Simulation summary

Formula, Space group, System, Functional, Remark, Calculated band gap [eV], expt.
KBiTi2O6, P4mm, -, PBEsol, -, 2.3, "K0.5Bi0.5TiO3 (alloy, P4mm): optical gap 3.01 eV (ceramic, direct, UV-visible)"
Ga2AlBP4, "R3m, #160", in the Ga2AlBAs4 lattice, HSE06, -, 1.3, -
Mo4SSe5Te2, "Pm, #6", -, HISS, -, 1.2, -
Bi2S3, "R-3c, #167", +0.8% axial strain in the [0001] direction, HSE06, -, 1.7, unstrained Bi2S3 (Pnma): band gap 1.3 eV (direct)
Sr2MnTeO6, "I4/m, #87", -, PBE0-1/3, not the ground state, 3.7, -
Ti3RuCN3, "P4mm, #99", in the Ti3NbCN3 lattice, HISS, -, 0.0, -
CaMg2Bi2, P-3m1, +0.75% biaxial strain in the (0001) plane, LDA, -, 0.5, -
WTaNbMo3, "Cmm2, #35", -, PBEsol, -, 0.0, -